1. hexagonal V5Si3, point defect Ti_V (15-fold site), 1 in 20: PBEsol substitution energy -0.77 eV
2. tetragonal Hf4ZrC4 [#87], point defect P_C, 1 in 16: r2SCAN+SOC density of states within about 0.4 eV of the Fermi level 0.283 states/eV per atom
3. rhombohedral BiFeO3 [R3c], Lu substituting for Bi, 1 in 8: r2SCAN+rVV10 net spin moment of the cell 0.000 μB, largest spin moment on one atom 3.900 μB
4. SrScHfPt2, (100) film, about 9 Å thick, with Au for the outermost Pt: PBEsol mean distance to the nearest neighbour 2.767 Å, height between the outermost atoms 6.872 Å, distance from a replaced site to the nearest atom of the rest of the film 2.648 Å